Q: What does LDA give for orthorhombic CO2 (Cmce)?
A: The electron effective mass is 1.33 m_0.

Q: What does HSE06+D3 give for triclinic CF5NS2 (P-1) (+2% biaxial strain in the (100) plane) (remark: doubtful: the cell may not be fully relaxed)?
A: The electron effective mass is 4.40 m_0.

Task: estimate the HSE06 result for monoclinic strontium gold oxide SrAuO2 (C2/m) (-0.5% uniaxial strain along [010]).
Answer: electron effective mass 0.54 m_0

Task: estimate the HSE06 result for wurtzite GaP (+2.25% shear strain between [1-100] and [11-20]).
Answer: electron effective mass 0.32 m_0
In the lab, unstrained GaP (zincblende, F-43m) shows an electron mass of 0.35 m_e (X minimum).

Task: estimate the HSE06 result for hexagonal CsBrCl2 (P63/mmc) (+3% biaxial strain in the (0001) plane).
Answer: electron effective mass 1.62 m_0

Q: What does TASK give for tetragonal lithium mercury gallium telluride LiHg2GaTe4 (I-4)?
A: The electron effective mass is 0.14 m_0.

Q: What does TASK give for orthorhombic LiHS (Pmc21)?
A: The electron effective mass is 0.57 m_0.

Task: estimate the WC result for triclinic MgAs4O8 (P-1).
Answer: electron effective mass 0.99 m_0